Relaxed structures from a DFT study of Cu on In's site near the interface of amorphous HfO2 on amorphous In3GaZn2O8

They can include metastable forms and reference structures, such as a clean host or a free molecule. Learned potentials proposed many of the starting structures, and made any amorphous part.

A periodic cell (CuGa10Hf40In29O160Zn20), relaxed in HSE06:
260
Lattice="11 0 0 0 11 0 0 0 26.6804" pbc="T T T"
O 2.83 0.861 0.126
O 4.998 3.377 0.072
In 1.643 9.02 0.153
O 4.093 5.838 0.346
O 10.083 4.879 0.421
Cu 9.651 1.412 0.624
O 5.256 10.963 0.57
Ga 0.562 3.872 0.81
O 3.466 8.336 0.799
O 0.628 7.211 0.894
O 0.352 2.024 1.033
Zn 4.566 1.773 1.064
O 6.929 5.375 1.417
Zn 6.962 7.441 1.417
O 8.976 7.269 1.525
O 7.463 9.579 1.477
In 9.566 9.395 1.781
O 0.725 9.889 1.882
Zn 7.151 0.529 1.983
Zn 5.67 4.023 2.039
In 4.835 9.545 2.021
In 1.76 0.83 2.063
O 9.297 0.494 2.22
In 3.764 6.588 2.176
In 8.798 5.207 2.306
O 1.291 4.522 2.381
O 6.354 2.274 2.471
Ga 0.755 6.338 2.478
O 3.374 2.125 2.6
O 5.435 7.655 2.801
O 9.263 3.321 2.995
O 3.074 10.36 3.025
O 2.139 7.176 3.307
O 4.533 4.986 3.355
O 5.792 10.734 3.52
Zn 3.057 3.72 3.593
O 10.42 6.033 3.655
In 1.53 9.114 3.723
Zn 4.241 0.829 3.862
Zn 7.675 2.491 3.874
O 10.194 9.194 3.882
O 0.693 1.502 4.035
In 10.992 3.712 4.114
O 7.892 5.701 4.269
In 9.996 0.309 4.355
In 5.82 6.562 4.675
In 9.185 7.472 4.69
O 8.066 0.73 4.859
O 7.239 8.14 4.928
O 1.879 3.867 5.104
In 6.65 10.015 5.29
O 3.509 1.424 5.492
O 7.113 3.133 5.674
O 3.881 6.919 5.687
O 1.838 9.125 5.729
O 9.856 3.847 5.789
Ga 8.104 4.706 5.885
In 1.554 1.518 6.135
O 4.724 9.79 6.289
O 10.799 0.232 6.371
In 2.669 5.338 6.39
O 6.299 5.502 6.381
O 9.894 8.019 6.548
Ga 3.401 8.492 6.532
Ga 4.236 0.473 6.913
In 7.68 1.472 6.889
Zn 5.545 3.609 6.928
Zn 0.308 9.312 6.902
O 7.473 10.423 7.168
O 5.602 1.597 7.383
O 8.757 5.42 7.51
O 1.038 5.644 7.548
O 3.868 4.256 7.596
In 10.589 4.112 7.754
O 2.706 0.407 7.882
O 0.874 2.39 7.931
Ga 9.149 7.157 7.95
O 9.095 2.338 8.076
Zn 6.456 6.064 8.2
O 2.911 8.165 8.28
In 10.408 0.681 8.51
O 7.532 7.65 8.743
O 6.371 4.094 8.845
O 0.492 9.837 8.8
Zn 1.497 6.836 9.036
In 7.055 9.762 9.079
Zn 2.19 1.988 9.335
O 10.396 7.084 9.306
Zn 5.454 1.371 9.398
In 2.652 9.873 9.484
In 4.363 4.506 9.631
O 5.002 10.443 9.558
O 7.309 1.231 9.743
O 9.078 10.084 9.717
In 8.048 3.354 9.761
O 10.042 4.286 9.816
O 5.32 6.446 9.846
O 4.029 2.49 9.914
Ga 10.513 8.87 10.241
O 2.695 5.728 10.274
O 10.469 1.249 10.492
O 2.336 0.498 10.727
O 1.319 8.12 10.686
Ga 9.799 5.96 10.798
In 7.039 7.123 10.989
In 3.833 7.244 11.123
O 6.647 9.138 11.143
In 8.589 0.595 11.244
O 1.681 3.018 11.187
O 8.019 5.315 11.18
O 9.163 7.714 11.348
O 3.578 9.194 11.548
Ga 5.166 10.183 11.527
In 10.644 3.066 11.59
Zn 0.785 0.419 11.837
O 8.546 2.73 11.762
In 3.575 1.956 11.933
O 4.077 4.119 12.095
In 2.056 4.835 12.114
O 10.816 9.733 12.088
O 5.429 0.918 12.237
O 10.893 5.277 12.169
O 5.434 6.795 12.554
In 1.339 8.36 12.774
Zn 8.055 4.239 12.895
O 8.093 10.741 13.027
O 10.839 1.54 13.147
In 9.148 8.837 13.107
O 2.61 6.637 13.176
Ga 5.005 5.139 13.274
O 2.622 1.033 13.559
O 5.218 9.891 13.687
O 6.403 4.108 13.797
O 1.239 3.96 13.948
O 10.722 7.523 13.861
Zn 5.89 8.09 13.991
O 7.751 7.797 14.127
Hf 6.377 0.44 14.214
Zn 3.385 10.4 14.34
O 9.202 4.627 14.412
Hf 10.979 5.608 14.373
Zn 9.795 0.753 14.693
Hf 1.195 2.056 14.682
O 2.244 8.799 14.655
O 4.329 5.324 15.003
O 5.212 1.937 15.096
Hf 3.138 7.022 15.342
O 8.089 0.451 15.398
O 0.503 10.98 15.396
Zn 8.291 6.731 15.575
O 10.442 2.463 15.651
O 4.899 7.998 15.674
Hf 5.827 3.904 15.769
O 1.489 5.936 15.821
O 2.468 2.389 16.232
O 5.882 10.791 16.209
O 10.012 5.967 16.258
O 3.131 10.736 16.304
O 7.488 2.809 16.381
Hf 9.254 3.882 16.432
O 6.965 5.452 16.384
Hf 1.38 9.759 16.678
Hf 4.355 1.232 16.859
O 7.633 7.932 17.082
Hf 5.811 8.945 17.211
Hf 7.781 0.917 17.322
O 4.683 3.389 17.343
O 2.494 7.846 17.265
O 10.8 8.302 17.381
O 0.131 4.112 17.599
Hf 0.649 6.432 17.644
O 9.463 10.688 17.675
Hf 2.003 3.311 17.912
O 8.629 4.655 18.217
O 9.238 2.076 18.255
Hf 9.041 8.813 18.341
O 5.941 1.277 18.353
Hf 7.085 6.021 18.354
O 5.306 7.392 18.434
O 4.5 9.89 18.546
O 7.216 10.025 18.534
O 1.287 10.672 18.486
O 3.362 1.905 18.7
O 2.189 5.178 18.704
O 0.894 2.131 19.124
Hf 10.479 0.567 19.247
O 5.965 4.821 19.331
Hf 10.043 3.662 19.442
Hf 3.626 8.136 19.396
Hf 5.237 3.01 19.466
O 10.679 5.87 19.495
O 8.353 7.185 19.513
O 1.506 7.706 19.73
O 10.01 9.489 19.992
Hf 5.881 10.703 20.036
Hf 2.476 0.698 20.111
O 6.799 2.457 20.545
Hf 1.52 5.752 20.615
O 9.844 1.934 20.712
O 8.685 4.482 20.725
O 3.621 6.568 20.688
O 2.713 9.714 20.747
O 4.492 1.019 20.76
O 5.059 9.029 20.931
O 0.631 0.171 21.012
O 0.458 3.997 21.043
Hf 9.292 6.3 21.135
Hf 0.711 9.062 21.15
O 4.283 3.685 21.185
O 7.32 10.619 21.378
O 2.279 1.914 21.761
O 0.106 6.936 21.858
Hf 7.462 3.503 22.046
O 8.038 7.547 22.122
Hf 0.282 2.153 22.163
Hf 4.331 5.468 22.269
O 6.342 5.21 22.412
O 2.233 5.551 22.51
Hf 3.868 9.149 22.589
Hf 8.192 9.478 22.635
Hf 4.155 2.125 22.675
O 10.222 9.307 22.726
O 1.926 8.548 22.824
O 8.766 5.24 23.118
O 4.259 0.001 23.185
O 8.912 2.579 23.216
O 6.221 2.311 23.292
O 4.726 7.415 23.323
O 0.489 0.687 23.715
O 4.024 4.005 23.702
Hf 7.194 6.558 23.796
Hf 1.264 6.797 23.753
O 0.407 3.226 23.921
O 7.222 8.639 24.229
O 8.657 10.807 24.24
O 3.155 1.772 24.528
Hf 9.676 4.116 24.616
Hf 10.56 10.103 24.571
Hf 7.671 1.661 24.65
O 10.84 5.82 24.772
O 6.199 0.221 24.992
O 5.646 5.818 25.036
O 2.76 6.294 24.992
O 3.602 9.259 24.993
O 0.47 8.253 25.148
Hf 4.187 0.135 25.331
Hf 1.232 1.711 25.397
O 7.85 3.515 25.408
O 8.305 6.297 25.465
Hf 3.642 4.385 25.63
Hf 4.413 7.412 25.611
O 10.052 2.117 25.692
Hf 7.303 9.802 26.039
O 0.739 10.775 26.039
O 1.873 3.632 26.227
O 9.334 9.106 26.211
Zn 6.734 4.767 26.275
Hf 10.007 6.997 26.276
O 6.03 8.257 26.528
O 8.039 0.853 26.665

A periodic cell (CuGa10Hf40In29O160Zn20), relaxed in HSE06:
260
Lattice="11 0 0 0 11 0 0 0 26.6804" pbc="T T T"
O 2.579 0.391 0.007
In 1.68 9.234 0.145
O 4.102 5.75 0.34
O 10.136 4.936 0.49
O 5.181 0.065 0.6
Cu 9.666 1.427 0.658
Ga 0.561 3.854 0.845
O 3.45 8.321 0.766
O 0.618 7.324 0.948
Zn 4.886 1.895 1.188
O 0.349 2.037 1.152
O 6.948 5.356 1.411
Zn 6.969 7.432 1.399
O 7.486 9.588 1.45
O 8.965 7.279 1.54
In 9.602 9.384 1.755
O 0.734 9.922 1.929
Zn 7.223 0.492 2.038
In 4.853 9.536 1.958
In 1.791 0.827 2.073
In 3.762 6.585 2.132
O 9.3 0.482 2.237
In 8.837 5.229 2.295
Zn 5.845 4.14 2.378
O 1.335 4.545 2.386
O 3.425 2.116 2.519
O 6.433 2.332 2.478
Ga 0.771 6.359 2.472
O 5.435 7.649 2.783
O 9.3 3.337 2.989
O 3.106 10.342 3.016
O 2.171 7.158 3.324
O 4.513 5.017 3.429
Zn 3.039 3.703 3.541
O 5.826 10.75 3.478
O 10.443 6.035 3.663
In 1.559 9.094 3.718
Zn 4.234 0.789 3.854
Zn 7.784 2.484 3.905
O 10.199 9.181 3.876
O 0.723 1.499 4.059
In 0.016 3.73 4.124
O 7.882 5.702 4.25
In 10.035 0.283 4.361
In 5.805 6.614 4.698
In 9.19 7.474 4.679
O 8.099 0.731 4.86
O 7.246 8.157 4.924
O 1.903 3.866 5.093
In 6.663 10.035 5.275
O 3.527 1.434 5.468
O 7.123 3.139 5.664
O 3.89 6.944 5.708
O 1.844 9.143 5.727
O 9.855 3.854 5.783
Ga 8.104 4.722 5.879
In 1.57 1.513 6.14
O 4.731 9.81 6.262
O 10.805 0.228 6.381
In 2.68 5.345 6.372
O 6.307 5.516 6.377
O 9.894 8.025 6.541
Ga 3.404 8.518 6.538
Ga 4.251 0.49 6.9
In 7.687 1.482 6.896
Zn 5.552 3.622 6.923
Zn 0.312 9.311 6.905
O 7.469 10.434 7.16
O 5.609 1.614 7.38
O 8.763 5.428 7.503
O 1.048 5.651 7.535
O 3.875 4.269 7.588
In 10.595 4.121 7.749
O 2.717 0.417 7.863
O 0.881 2.397 7.927
Ga 9.152 7.166 7.946
O 9.105 2.348 8.074
Zn 6.459 6.072 8.2
O 2.917 8.181 8.281
In 10.414 0.685 8.511
O 7.535 7.658 8.737
O 6.377 4.103 8.839
O 0.503 9.843 8.801
Zn 1.502 6.841 9.03
In 7.06 9.768 9.074
Zn 2.189 2.006 9.338
O 10.401 7.091 9.299
Zn 5.458 1.381 9.398
In 2.662 9.886 9.482
O 5.008 10.453 9.55
In 4.366 4.515 9.626
O 7.316 1.238 9.734
O 9.084 10.091 9.708
In 8.054 3.365 9.758
O 10.047 4.294 9.812
O 5.322 6.454 9.845
O 4.032 2.499 9.91
Ga 10.519 8.875 10.238
O 2.697 5.732 10.268
O 10.472 1.256 10.491
O 2.337 0.51 10.719
O 1.321 8.118 10.687
Ga 9.802 5.967 10.793
In 7.039 7.13 10.991
In 3.83 7.249 11.125
O 6.652 9.146 11.137
In 8.592 0.601 11.241
O 1.682 3.025 11.183
O 8.021 5.321 11.175
O 9.165 7.721 11.341
O 3.582 9.204 11.534
Ga 5.171 10.19 11.524
In 10.645 3.073 11.592
Zn 0.791 0.424 11.837
O 8.546 2.737 11.757
In 3.579 1.964 11.932
O 4.077 4.125 12.094
In 2.057 4.841 12.111
O 10.817 9.739 12.083
O 5.433 0.925 12.232
O 10.893 5.282 12.165
O 5.435 6.801 12.553
In 1.336 8.362 12.773
Zn 8.051 4.244 12.892
O 8.094 10.745 13.022
O 10.838 1.543 13.144
In 9.147 8.842 13.103
O 2.615 6.643 13.166
Ga 5.004 5.146 13.274
O 2.619 1.035 13.551
O 5.218 9.896 13.681
O 6.402 4.114 13.798
O 1.236 3.962 13.942
O 10.719 7.527 13.857
Zn 5.891 8.096 13.993
O 7.751 7.795 14.119
Hf 6.377 0.446 14.215
Zn 3.384 10.405 14.339
O 9.201 4.627 14.407
Hf 10.976 5.611 14.369
O 2.246 8.802 14.647
Zn 9.796 0.751 14.693
Hf 1.194 2.058 14.68
O 4.327 5.329 15.002
O 5.209 1.94 15.095
Hf 3.138 7.029 15.342
O 8.088 0.454 15.394
O 0.506 10.98 15.392
O 10.441 2.462 15.647
Zn 8.287 6.733 15.573
O 4.899 8.003 15.674
Hf 5.823 3.908 15.771
O 1.488 5.938 15.813
O 2.467 2.388 16.228
O 5.881 10.794 16.206
O 10.01 5.969 16.252
O 3.132 10.736 16.302
O 7.485 2.812 16.379
Hf 9.253 3.884 16.427
O 6.961 5.456 16.386
Hf 1.379 9.762 16.682
Hf 4.353 1.233 16.86
O 7.632 7.936 17.077
Hf 5.811 8.948 17.214
Hf 7.779 0.919 17.321
O 4.679 3.391 17.344
O 2.489 7.849 17.255
O 10.8 8.303 17.376
O 0.131 4.11 17.59
Hf 0.649 6.431 17.638
O 9.464 10.694 17.667
Hf 2.003 3.31 17.91
O 8.633 4.659 18.209
O 9.235 2.079 18.256
Hf 9.04 8.818 18.332
O 5.937 1.278 18.35
Hf 7.089 6.023 18.358
O 5.312 7.399 18.441
O 4.503 9.894 18.549
O 7.217 10.031 18.532
O 1.286 10.68 18.487
O 3.359 1.902 18.7
O 2.186 5.176 18.697
O 0.89 2.139 19.13
Hf 10.476 0.57 19.247
O 5.971 4.82 19.336
Hf 10.045 3.664 19.438
Hf 3.633 8.145 19.414
Hf 5.236 3.01 19.47
O 10.686 5.865 19.493
O 8.364 7.189 19.508
O 1.513 7.709 19.731
O 10.02 9.5 19.971
Hf 5.874 10.711 20.038
Hf 2.474 0.705 20.123
O 6.8 2.442 20.542
Hf 1.527 5.753 20.613
O 9.836 1.942 20.716
O 8.675 4.482 20.708
O 3.627 6.551 20.662
O 4.486 1.022 20.766
O 2.707 9.724 20.75
O 5.05 9.038 20.948
O 0.624 0.179 21.017
O 0.456 3.994 21.052
Hf 9.302 6.294 21.135
Hf 0.703 9.065 21.144
O 4.281 3.676 21.181
O 7.315 10.61 21.377
O 2.272 1.917 21.783
O 0.117 6.934 21.856
Hf 7.481 3.48 22.04
O 8.028 7.521 22.118
Hf 0.276 2.159 22.167
Hf 4.351 5.479 22.254
O 6.36 5.177 22.438
O 2.248 5.564 22.503
Hf 3.855 9.164 22.619
Hf 8.163 9.451 22.632
Hf 4.141 2.141 22.698
O 10.183 9.29 22.687
O 1.915 8.567 22.823
O 8.812 5.222 23.088
O 4.213 0.043 23.2
O 8.909 2.554 23.239
O 6.212 2.296 23.286
O 4.67 7.386 23.302
O 0.531 0.633 23.742
O 4.023 4.024 23.682
Hf 7.249 6.511 23.823
Hf 1.299 6.806 23.758
O 0.392 3.205 23.922
O 7.207 8.594 24.236
O 8.636 10.785 24.243
O 3.178 1.834 24.64
Hf 9.664 4.146 24.638
Hf 10.527 10.061 24.568
Hf 7.641 1.663 24.655
O 10.895 5.828 24.791
O 3.671 9.24 24.931
O 6.201 0.196 25.01
O 2.765 6.252 25.001
O 5.708 5.859 25.056
O 0.555 8.307 25.177
Hf 4.176 0.146 25.341
Hf 1.133 1.666 25.413
O 7.829 3.53 25.385
O 8.403 6.237 25.442
Hf 3.593 4.293 25.611
Hf 4.41 7.375 25.591
O 10.088 2.278 25.787
Hf 7.323 9.778 26.018
O 9.299 9.01 26.165
O 0.268 10.902 26.179
O 1.853 3.551 26.268
Zn 6.587 4.627 26.317
Hf 10.064 7.001 26.294
O 5.034 3.273 26.56
O 5.993 8.296 26.565
O 8.058 0.869 26.664

A periodic cell (CuGa10Hf40In29O160Zn20, charge -1, net moment 1 μB), relaxed in HSE06:
260
Lattice="11 0 0 0 11 0 0 0 26.6804" pbc="T T T"
In 1.72 9.257 0.239
O 4.299 5.803 0.327
O 5.074 0.079 0.549
O 3.502 8.329 0.726
Ga 0.717 3.99 0.755
Cu 9.764 1.704 0.901
O 10.407 5.313 0.865
O 0.508 7.676 1.046
Zn 4.916 1.919 1.148
O 7.026 5.363 1.41
Zn 6.926 7.437 1.423
O 7.426 9.706 1.442
O 8.892 7.394 1.579
In 9.582 9.47 1.767
Zn 7.293 0.618 1.931
O 0.454 2.522 1.886
O 0.686 10.139 1.892
In 1.802 0.935 1.988
O 1.872 5.01 1.951
In 4.872 9.578 1.986
In 3.657 6.569 2.104
O 9.27 0.507 2.386
Zn 5.891 4.178 2.366
In 8.873 5.265 2.375
Ga 0.742 6.435 2.402
O 3.461 2.163 2.471
O 6.393 2.337 2.466
O 5.386 7.659 2.756
O 3.075 10.414 2.945
O 9.123 3.313 3.017
Zn 2.978 3.86 3.269
O 2.117 7.332 3.289
O 4.579 5.066 3.419
O 5.76 10.789 3.518
O 10.477 6.027 3.645
In 1.508 9.226 3.698
Zn 4.174 0.855 3.854
O 10.223 9.155 3.88
Zn 7.67 2.424 3.954
In 10.953 3.391 4.039
O 0.665 1.312 4.293
O 7.884 5.7 4.279
In 9.914 0.192 4.447
In 9.197 7.445 4.645
In 5.763 6.611 4.664
O 1.814 4.019 4.773
O 7.999 0.71 4.949
O 7.242 8.152 4.879
In 6.602 10.006 5.267
O 3.438 1.349 5.516
O 7.062 3.12 5.705
O 9.831 3.756 5.737
O 3.812 6.922 5.678
O 1.812 9.287 5.746
Ga 8.102 4.674 5.86
In 1.497 1.135 6.25
In 2.583 5.282 6.222
O 4.707 9.736 6.301
O 6.287 5.528 6.353
O 10.616 0.055 6.502
O 9.875 7.915 6.543
Ga 3.332 8.486 6.513
Ga 4.233 0.424 6.906
In 7.613 1.443 6.949
Zn 5.495 3.618 6.864
Zn 0.263 9.192 6.948
O 7.389 10.383 7.191
O 5.545 1.588 7.4
O 3.812 4.259 7.489
O 8.746 5.319 7.512
O 1.022 5.527 7.514
In 10.57 3.995 7.706
O 2.713 0.296 7.912
O 0.83 2.25 7.932
Ga 9.13 7.053 7.941
O 9.056 2.308 8.096
Zn 6.39 6.047 8.171
O 2.831 8.117 8.255
In 10.294 0.585 8.558
O 7.523 7.576 8.748
O 6.317 4.08 8.822
O 0.46 9.765 8.848
Zn 1.474 6.744 8.986
In 7.011 9.68 9.074
O 10.39 7.024 9.292
Zn 5.404 1.332 9.404
Zn 2.126 1.926 9.354
In 4.294 4.473 9.526
In 2.608 9.791 9.516
O 4.986 10.399 9.58
O 7.265 1.244 9.742
O 9.024 10.041 9.728
In 8.006 3.356 9.75
O 10.029 4.234 9.807
O 5.267 6.419 9.828
O 3.972 2.465 9.893
Ga 10.489 8.804 10.248
O 2.659 5.658 10.255
O 10.416 1.192 10.52
O 2.31 0.443 10.742
O 1.313 8.038 10.699
Ga 9.791 5.906 10.781
In 7.002 7.061 10.973
In 3.783 7.18 11.129
O 6.626 9.076 11.149
In 8.514 0.574 11.246
O 1.639 2.959 11.189
O 8.001 5.27 11.167
O 9.151 7.663 11.33
Ga 5.147 10.132 11.536
In 10.602 3.021 11.585
O 3.558 9.14 11.553
Zn 0.75 0.379 11.842
O 8.507 2.702 11.767
In 3.555 1.92 11.924
O 4.033 4.059 12.126
In 2.027 4.779 12.104
O 10.797 9.682 12.081
O 5.411 0.879 12.231
O 10.87 5.233 12.168
O 5.407 6.744 12.547
In 1.325 8.32 12.774
Zn 8.041 4.212 12.902
O 8.059 10.694 13.024
In 9.123 8.794 13.086
O 10.827 1.509 13.158
O 2.593 6.589 13.165
Ga 4.972 5.093 13.276
O 2.619 1.006 13.563
O 5.208 9.854 13.677
O 6.39 4.092 13.803
O 10.703 7.491 13.857
O 1.229 3.928 13.95
Zn 5.875 8.047 13.978
O 7.735 7.747 14.107
Hf 6.364 0.413 14.212
Zn 3.378 10.37 14.331
O 9.198 4.593 14.412
Hf 10.974 5.579 14.369
O 2.241 8.769 14.639
Zn 9.798 0.726 14.703
Hf 1.196 2.029 14.685
O 4.321 5.302 15.012
O 5.216 1.922 15.101
Hf 3.133 7 15.34
O 8.082 0.45 15.387
O 0.503 10.948 15.391
Zn 8.294 6.714 15.574
O 10.448 2.435 15.661
O 4.897 7.975 15.672
Hf 5.825 3.895 15.779
O 1.488 5.91 15.81
O 2.47 2.371 16.23
O 10.013 5.949 16.248
O 5.876 10.767 16.191
O 3.134 10.716 16.289
O 7.49 2.806 16.385
Hf 9.264 3.862 16.434
O 6.958 5.447 16.387
Hf 1.385 9.735 16.679
Hf 4.354 1.21 16.857
O 7.647 7.932 17.066
O 2.483 7.827 17.242
Hf 5.818 8.93 17.201
Hf 7.793 0.915 17.317
O 4.669 3.385 17.344
O 10.805 8.289 17.378
O 0.153 4.112 17.589
Hf 0.66 6.415 17.642
O 9.476 10.687 17.663
Hf 2.033 3.314 17.91
O 9.255 2.082 18.237
O 8.649 4.658 18.209
O 5.958 1.272 18.336
Hf 9.051 8.809 18.34
Hf 7.098 6.02 18.353
O 5.324 7.392 18.436
O 4.509 9.891 18.528
O 7.228 10.021 18.517
O 1.3 10.674 18.468
O 3.376 1.886 18.685
O 2.199 5.184 18.7
O 0.91 2.136 19.116
Hf 10.499 0.568 19.224
O 5.983 4.811 19.317
Hf 10.067 3.675 19.432
Hf 3.651 8.144 19.424
Hf 5.258 2.998 19.471
O 10.705 5.879 19.497
O 8.37 7.187 19.499
O 1.536 7.72 19.747
O 10.036 9.495 19.979
Hf 5.899 10.692 20.03
Hf 2.509 0.686 20.102
O 6.837 2.462 20.537
Hf 1.551 5.775 20.634
O 4.529 1.032 20.733
O 9.848 1.943 20.694
O 8.718 4.488 20.717
O 3.65 6.546 20.663
O 2.732 9.723 20.747
O 5.074 9.022 20.913
O 0.649 0.185 20.989
O 0.499 3.997 21.022
Hf 9.323 6.317 21.142
O 4.307 3.686 21.168
Hf 0.722 9.074 21.178
O 7.338 10.617 21.362
O 2.313 1.921 21.729
O 0.13 6.961 21.872
Hf 7.519 3.486 22.04
Hf 0.322 2.144 22.095
O 8.065 7.571 22.098
Hf 4.397 5.487 22.263
O 6.415 5.192 22.41
O 2.268 5.619 22.532
Hf 3.902 9.147 22.615
Hf 8.224 9.495 22.64
Hf 4.175 2.144 22.679
O 10.236 9.364 22.74
O 1.967 8.558 22.815
O 4.233 0.039 23.135
O 8.872 5.303 23.07
O 6.22 2.336 23.27
O 8.942 2.572 23.281
O 4.772 7.378 23.271
O 0.585 0.669 23.678
O 4.047 4.039 23.668
O 0.447 3.241 23.821
Hf 7.294 6.556 23.814
Hf 1.346 6.851 23.819
O 7.287 8.624 24.234
O 8.638 10.863 24.227
O 3.222 1.813 24.577
Hf 9.739 4.173 24.587
Hf 7.592 1.675 24.69
Hf 10.541 10.191 24.652
O 10.951 5.873 24.905
O 3.748 9.217 24.855
O 6.169 0.191 24.958
O 5.764 5.833 25.01
O 2.818 6.303 25.031
O 0.613 8.461 25.208
Hf 4.156 0.126 25.298
Hf 1.162 1.831 25.27
O 7.969 3.535 25.403
O 8.441 6.246 25.466
Hf 3.765 4.353 25.626
Hf 4.5 7.405 25.6
Hf 7.346 9.866 26.033
O -0.001 0.379 26.147
O 10.521 2.94 26.178
O 9.323 9.11 26.188
O 2.085 3.502 26.276
Zn 6.731 4.679 26.307
Hf 10.052 7.086 26.375
O 5.189 3.257 26.486
O 6.072 8.309 26.53
O 2.449 0.314 26.564
O 8.062 0.939 26.614
